Computed values

SiSn (space group P-3m1), +2% uniaxial strain along [11-20], other dimensions held by HSE => mean nearest-neighbour distance 2.543 Å, shortest center-to-vertex distance in the Si coordination polyhedron 2.348 Å, distance from Si to its farthest first-shell neighbor 2.625 Å
WCrNi (space group Imma), +2% biaxial strain in the (010) plane, other dimensions held by r²SCAN => mean nearest-neighbour distance 2.494 Å, shortest center-to-vertex distance in the Cr coordination polyhedron 2.329 Å, distance from Cr to its farthest first-shell neighbor 2.409 Å